1. ordered Hf0.5Zr0.5O2 (Pc, #7), W_{Hf}-H_{i} pair, total spin moment of 2 μB in the -1 charge state and 1 μB in the -2 charge state, with a metastable structure in the -2 charge state: DD-r2SCAN trap level Et − Ev (1-/2-) 5.22 eV, trap depth Ec − Et (1-/2-) 1.11 eV
2. beta-Si3N4 (P63/m), O on N's site next to interstitial O, on the N site with 3 Si neighbours at a mean 1.74 Å, net spin 1 μB at charge -2 and 0 μB at charge -3: DD-r2SCAN (remark: one charge is never the lowest (negative U)) trap level Et − Ev (2-/3-) 5.35 eV, trap depth Ec − Et (2-/3-) 1.60 eV
3. cubic lanthanum oxide, Cu_{i} center: r2SCAN with HSE06 band edges (remark: a lower state may be missing; less sure for a partly filled d or f shell; r2SCAN misplaces the host's 4f levels; the carriers may be the host's own; the host's gap may be too narrow) trap level Et − Ev (3+/2+) 0.64 eV, trap depth Ec − Et (3+/2+) 4.28 eV, trap level Et − Ev (2+/1+) 1.11 eV, trap depth Ec − Et (2+/1+) 3.81 eV, trap level Et − Ev (1+/1-) 4.18 eV, trap depth Ec − Et (1+/1-) 0.75 eV
4. ordered ZnSe0.25S0.75 (P-43m, #215), Si_{Zn} center, ordered alloy: r2SCAN with HSE06 band edges (remark: the host's gap may be too narrow) trap level Et − Ev (2+/0) 2.08 eV, trap depth Ec − Et (2+/0) 0.96 eV
5. single chlorine atom adsorbed on a suspended GaTe monolayer: r2SCAN+rVV10 with spin–orbit coupling (remark: such values missed their lab check) trap level Et − Ev (1+/0) 0.24 eV, donor ionization energy (1+/0) 1.47 eV, ε(+1/0) − E_vac -5.17 eV, acceptor ionization energy (0/1-) 0.70 eV, trap depth Ec − Et (0/1-) 1.01 eV, ε(0/-1) − E_vac -4.71 eV
6. C (Fd-3m), As on C's site next to Be on C's site, in its lowest form at each charge: r²SCAN trap level Et − Ev (1+/0) 1.08 eV, pressure coefficient of the (+1/0) transition level relative to the valence band maximum 11 meV/GPa, pressure coefficient of the energy separation from the (+1/0) level up to the CBM -6 meV/GPa
7. boron carbide (Cm, #8), Se_{C} center, lattice site of multiplicity 2 and Wyckoff letter a, bonded to 6 B, bond lengths averaging 1.74 Å: HSE (remark: the host's gap may be too narrow) trap level Et − Ev (2+/0) 1.98 eV, trap depth Ec − Et (2+/0) 1.82 eV, trap level Et − Ev (0/2-) 3.19 eV, trap depth Ec − Et (0/2-) 0.62 eV
8. bixbyite indium oxide, N_{O}-V_{O} pair, total spin moment of 1 μB in the +2 charge state and 0 μB in the +1 charge state, with a metastable structure in the +1 charge state: DD-r2SCAN (remark: one charge is never the lowest (negative U)) trap level Et − Ev (2+/1+) 1.82 eV, trap depth Ec − Et (2+/1+) 1.70 eV
9. interstitial Ir in amorphous Ta3N5, ground-state site in each structural model, averaged over models: HSE06 on r2SCAN geometries (remark: not checked against measurements; a learned potential made the glass) trap level Et − Ev (3+/1+) 1.50 eV
10. GaAl7N8 (Cm), Bi on Al's site, an ordered alloy, on the 4b site with 4 N neighbours at a mean 1.89 Å: HSE (remark: spin-orbit coupling matters here, and is left out; a charge may not be stable; the host's gap may be too narrow) acceptor ionization energy (0/1-) 4.71 eV, trap depth Ec − Et (0/1-) 0.52 eV, trap level Et − Ev (1-/2-) 4.90 eV, trap depth Ec − Et (1-/2-) 0.33 eV
11. ordered Mg0.25Zn0.75Se (P-43m, #215), Ir_{Mg} center, ordered alloy: r2SCAN with HSE06 band edges (remark: spin-orbit coupling matters here, and is left out; less sure for a partly filled d or f shell; a charge may not be stable; an unsure finite-size correction; the host's gap may be too narrow) trap level Et − Ev (3+/2+) 0.09 eV, trap depth Ec − Et (3+/2+) 2.55 eV
12. monoclinic ZrO2 (P21/c), N on O's site, on the O site with 3 Zr neighbours at a mean 2.09 Å, net spin 0 μB at charge +3 and 1 μB at charge +2, in a metastable form at charge +2: r²SCAN (remark: one charge is never the lowest (negative U); the spin is unsure; this method missed its lab check) trap level Et − Ev (3+/2+) 0.82 eV, trap depth Ec − Et (3+/2+) 3.33 eV